Task: estimate the r2SCAN+rVV10 result for an Ir atom (bonded to 5 C, and to O and 3 Ir of the surface) of intact adsorbed (1,3-cyclohexadiene)(methylcyclopentadienyl)iridium on O-covered Ir(111) (0.25 ML, fcc sites, 2×2) (coverage 0.98 per nm²) (remark: partly dissociated, with a bond stretched by over 18%; a bond of the surface opens).
Answer: Ir-C bond length (min) 2.15 Å, distance from Ir to its farthest bonded C neighbor 2.23 Å, length of the Ir-O bond to the substrate 2.12 Å, shortest bond length Ir-Ir (to the surface) 2.70 Å, longest bond length Ir-Ir (to the surface) 3.10 Å and vertical distance above the highest heavy atom of the adsorbate-free surface 1.1 Å